Calculated properties

Formula, Space group, Case, Method, Remark, Formation energy [eV per atom], lab value
VNbO4, Pmma, -, PBEsol, -, -2.49, -
MgZn2-type ScOs2, -, -, r²SCAN, -, -0.45, -
TiO2 (titanium(IV) oxide), Pnma, -, PBEsol, -, -3.08, "TiO2 (tetragonal): formation enthalpy = -945.4 kJ/mol, or -3.266 eV/atom (298 K)"
CaBaHfZrO6, Pm, -, PBEsol, -, -3.41, -
antiperovskite Ca3PbO, -, -, LAK, -, -1.68, -
orthorhombic GeS, Pnma, "sheet, 1 layer", MACE-MPA-0 (machine-learned potential), doubtful: it includes the strain energy of another functional's geometry, -0.24, -
MgZn2Se3, Imm2, -, PBE, doubtful: it includes the strain energy of another functional's geometry, -0.88, -
niobium iron antimonide half-Heusler, -, -, r²SCAN, -, -0.26, -